DFT results

- PtPdNi2Si2Ge2 (Pm): DFT-r2SCAN energy of formation -0.43 eV/atom
- Ru₂NiAl (Fm3̄m): DFT-PBEsol density of states within about 0.2 eV of the Fermi level 1.128 states/eV per atom, mean Fermi velocity 2.767 10⁵ m/s